Calculated properties

Sr$_{2}$RuTaO$_{6}$ [#12] by r2SCAN → largest atomic moment 0.61 μB, magnetisation 0.09 T, size of the spin polarisation at Fermi level 100 %, lead of parallel spins over the best other order 40 meV per magnetic atom